{"formula": "β-Si₃N₄(0001) surface with 6.0 NH₂ and 6.0 NH groups per nm²", "case": "surface N atom (bonded to 2 Si, and to Zr of the adsorbate; 1.4 Å below the adsorbate-free surface's top heavy atom) beside the adsorbed product of the step N-H* + ZrCl4 → N-ZrCl3* + HCl, coverage 0.67 per nm²", "xc": "r2SCAN+rVV10", "remark": "the product may have lower forms", "N–Si bond length [Å]": 1.71, "N–Zr(ads) bond length [Å]": 2.11}
{"formula": "hafnon (HfSiO₄)", "case": "substitutional N on the O site, charge 0, Cs symmetry", "xc": "PBEsol at r2SCAN's lattice", "d(N–Si) at the defect [Å]": 1.707}